Task: estimate the DFT (LDA) result for a neutral molybdenum vacancy in Al4MoTi (I-4m2, #119) (48-atom cell, chemical potentials of the pure elements) (remark: doubtful: it includes the strain energy of another functional's geometry).
Answer: formation energy 0.4 eV

Q: What does DFT-HSE06 give for a neutral lanthanum antisite on the aluminum site in AlRu2La2 (Immm, #71) (35-atom cell, chemical potentials of the pure elements) (remark: doubtful: it includes the strain energy of another functional's geometry)?
A: The formation energy is 1.0 eV.

Task: estimate the r2SCAN+D3(BJ) result for a neutral P-on-Ga antisite (next to 3 As and 1 P) in In2GaPAs2 (P3m1) (48-atom cell, from the pure elements) (remark: doubtful).
Answer: formation energy 2.3 eV

Task: estimate the DFT-PBEsol result for a neutral silver antisite on the aluminum site (next to 4 Ag, 4 Al and 4 Mn) in Al3AgMn2 (P4/mmm, #123) (24-atom cell, chemical potentials of the pure elements).
Answer: formation energy 0.7 eV